Calculated properties

[HISS] α-quartz silicon(IV) oxide (P3221), N in an interstitial position (N_{i}), N↑ − N↓ equivalent to 1 μB at q = 0 and 0 μB at q = -1: mass-weighted displacement ΔQ between the charge states (0/-1) = 6.75 amu^½ Å, largest displacement of an atom between the charge states (0/-1) = 0.48 Å